Calculated properties

formula, symmetry, theory, remark, result
Fm3̄m BaS(100) deposited on I4̄2d CuGaS₂(110), -, r²SCAN+rVV10, -, work of separation (WoS) 0.528 J m-2; closest atomic contact across the interface 2.28 Å; interface dipole barrier -2.17 eV
"Pm3̄m KMgH₃(110) deposited on P6₃/mmc MoSe₂(0001), coincidence cell 2", -, r²SCAN+rVV10, -, work of separation (WoS) 0.248 J m-2; closest atomic contact across the interface 2.85 Å; interface dipole barrier -0.258 eV
P4₂/m PdS(001)/Fm3̄m MgO(100) heterostructure, -, r²SCAN+rVV10 with HSE06 band edges, -, valence band offset (film relative to the substrate) 1.36 eV; conduction band offset (film relative to the substrate) -4.45 eV
P6₃/mmc SrIn₂P₂(0001) deposited on I4₁/amd YPO₄(100), -, r²SCAN+rVV10, -, work of separation (WoS) 0.852 J m-2; closest atomic contact across the interface 2.26 Å; interface dipole barrier 0.222 eV
LiGeTe2, P-1, DFT-r2SCAN, -, formation energy from the elements -0.50 eV atom⁻¹
C2/m HgCdO₂(111̄) deposited on F4̄3m GaAs(110), -, r²SCAN+rVV10, -, work of separation (WoS) 0.930 J m-2; closest atomic contact across the interface 1.78 Å; interface dipole barrier -0.243 eV
GaAs0.25Sb0.75/In0.1875Al0.25Ga0.5625As0.3125Sb0.6875 on InP(001), -, HSE06 with spin–orbit coupling, -, conduction band offset (second layer relative to the first layer) 0.0887 eV; valence band offset (first layer relative to the second layer) 0.0904 eV; calculated energy gap of the first layer 0.634 eV; calculated energy gap of the second layer 0.813 eV
CH/TiNBr van der Waals heterostructure, -, HSE06 with r²SCAN's spin-orbit shift, "unreliable, as it has next to no gap", calculated energy gap of the bottom layer 1.60 eV; calculated energy gap of the top layer 4.32 eV
I4/m Nb4N5(001) on C2/m Nb2Se(001), -, r²SCAN+rVV10, -, work of separation (WoS) 1.33 J m-2; closest atomic contact across the interface 2.09 Å; contact potential difference Φ(film) − Φ(substrate) -0.511 eV
anti-Ruddlesden–Popper As₂Ca₄O, -, DFT-r2SCAN, -, bulk modulus B0 62 GPa
AlAs0.875P0.125/Al0.6875Ga0.3125As on GaAs(001), -, HSE06 with spin–orbit coupling, -, conduction band offset (second layer relative to the first layer) 0.219 eV; valence band offset (first layer relative to the second layer) -0.238 eV; calculated energy gap of the first layer 1.97 eV; calculated energy gap of the second layer 1.95 eV
Ga₂SiTa₅, "I4/mcm, #140", DFT-r2SCAN, -, atomic volume 16.2 Å^3/atom